Calculated properties

[rev-vdW-DF2] SiH2CH3* on Si-terminated Mo3Si(110) precovered with 17.7 Si*/nm², surface cell area 1.35 nm² (remark: the search may have missed a lower arrangement of the layer): minimum Si(ads)-Si(surf) bond distance = 2.37 Å, adsorbate C–H bond length = 1.10 Å, adsorbate C–Si bond length = 1.88 Å, longest Si-H bond length in the adsorbate = 1.50 Å
[rev-vdW-DF2] atomic Si adsorbed on Si-terminated tetragonal WSi2(112) precovered with 12.1 O per nm², 1.24 nm² cell (remark: the surface itself rearranges; the layer rearranges into a higher form than its reference, and a lower one may exist; may include a further rebuilding of the surface): minimum Si(ads)-Si(surf) bond distance = 2.32 Å, minimum adsorbate–surface Si–W distance = 2.94 Å
[rev-vdW-DF2] SiH2CH3 adsorbed on Si/Ti-terminated C54-TiSi2(131) (axes a < b < c): minimum Si(ads)-Si(surf) bond distance = 2.49 Å, minimum adsorbate–surface Si–Ti distance = 2.77 Å, minimum adsorbate–surface H–Ti distance = 1.90 Å, adsorbate C–H bond length = 1.10 Å, adsorbate C–Si bond length = 1.90 Å, longest Si-H bond length in the adsorbate = 1.69 Å
[rev-vdW-DF2] SiH3SiHSiH3_ad on the Si termination of tetragonal MoSi2(112) already bearing I adatoms at an areal density of 5.6 nm⁻², surface cell area 1.24 nm² (remark: the surface itself rearranges; the layer rearranges into a higher form than its reference, and a lower one may exist; the search may have missed a lower arrangement of the layer): minimum Si(ads)-Si(surf) bond distance = 2.39 Å, longest Si-H bond length in the adsorbate = 1.51 Å, r(Si–Si) within the adsorbate = 2.36 Å
[rev-vdW-DF2] atomic Si adsorbed on Ru/Si-terminated CsCl-type RuSi(110) precovered with 6.2 P per nm², 0.97 nm² cell: minimum Si(ads)-Si(surf) bond distance = 2.32 Å, minimum adsorbate–surface Si–Ru distance = 2.57 Å
[rev-vdW-DF2] SiI* on Si-terminated NiSi2(111) precovered with 15.6 Si*/nm², surface cell area 1.15 nm² (remark: the surface itself rearranges): minimum Si(ads)-Si(surf) bond distance = 2.41 Å, adsorbate Si–I bond length = 2.49 Å
[rev-vdW-DF2] SiHCl2 adsorbed on Ni/Si-terminated NiSi(111) precovered with 8.6 CO per nm², 1.16 nm² cell (remark: the layer rearranges into a higher form than its reference, and a lower one may exist): minimum Si(ads)-Si(surf) bond distance = 2.38 Å, adsorbate Cl–Si bond length = 2.06 Å, adsorbate Si–H bond length = 1.48 Å